- SnPdY (space group F$\bar{4}$3m): DFT-PBEsol min. optical phonon freq. at Γ (imag. as negative) 128.0 cm⁻¹
- Al$_2$Ni (space group P$\bar{3}$m1), under uniaxial strain of -2.4% in the [0001] direction: PET-MAD-S 1.6 (machine-learned potential) min. optical phonon freq. at Γ (imag. as negative) 196.1 cm⁻¹
- ordered Si$_{0.5}$Ge$_{0.5}$ (space group P3m1): GFN1-xTB (tight binding) min. optical phonon freq. at Γ (imag. as negative) 49.63 cm⁻¹
- WPCl, two-dimensional (2D) nanosheet, biaxial strain ε$_∥$ = +2%: DFT-PBE min. optical phonon freq. at Γ (imag. as negative) 190.3 cm⁻¹
- ScCuOTe (space group Pmm2), +2% biaxial strain in the (001) plane: SevenNet-l3i5 (machine-learned potential) min. optical phonon freq. at Γ (imag. as negative) 48.05 cm⁻¹
- Pb$_6$S$_5$Se (space group P$\bar{6}$m2): PET-MAD-S 1.6 (machine-learned potential) min. optical phonon freq. at Γ (imag. as negative) 20.56 cm⁻¹
- ordered Mg$_{0.375}$Cd$_{0.5}$Hg$_{0.125}$Se (space group Pm): SevenNet-0 (machine-learned potential) min. optical phonon freq. at Γ (imag. as negative) 22.98 cm⁻¹
- rock salt sodium hydride, under uniaxial strain of +1.2% in the [001] direction: PBE+D3(BJ) min. optical phonon freq. at Γ (imag. as negative) 517.4 cm⁻¹, mean clamped-ion dielectric constant 3.140, orientationally averaged refractive index in the long-wavelength limit 1.772, extraordinary minus ordinary refractive index 0.008 [lab value: unstrained NaH (B1, Fm-3m): refractive index = 1.47 (at 589 nm)]
- YScIn2N4 (space group R-3m), -3% uniaxial strain along [11-20]: DFT-r2SCAN min. optical phonon freq. at Γ (imag. as negative) 81.17 cm⁻¹, mean clamped-ion dielectric constant 7.963, orientationally averaged refractive index in the long-wavelength limit 2.822
- ordered SrHf$_{0.5}$Ti$_{0.5}$O$_3$ (space group I4/m): DFT-PBEsol min. optical phonon freq. at Γ (imag. as negative) -26.42 cm⁻¹, mean clamped-ion dielectric constant 5.251, orientationally averaged refractive index in the long-wavelength limit 2.292, extraordinary minus ordinary refractive index 0.020
- ordered InP$_{0.5}$As$_{0.5}$ (space group R3m): DFT-PBEsol min. optical phonon freq. at Γ (imag. as negative) 45.20 cm⁻¹
- ordered AuCl$_{0.5}$I$_{0.5}$ (space group P4mm): rev-vdW-DF2 min. optical phonon freq. at Γ (imag. as negative) -93.98 cm⁻¹
- NiMn$_2$ (space group I4/mmm): DFT-PBE (remark: not the ground state) min. optical phonon freq. at Γ (imag. as negative) 160.2 cm⁻¹
- NiRu (space group P4/mmm): DFT-r2SCAN min. optical phonon freq. at Γ (imag. as negative) 183.7 cm⁻¹
- BiInSc$_2$O$_6$ (space group Cm): SevenNet-0 (machine-learned potential) min. optical phonon freq. at Γ (imag. as negative) 51.73 cm⁻¹
- NiCoMnSi (space group F$\bar{4}$3m): DFT-PBE min. optical phonon freq. at Γ (imag. as negative) 195.2 cm⁻¹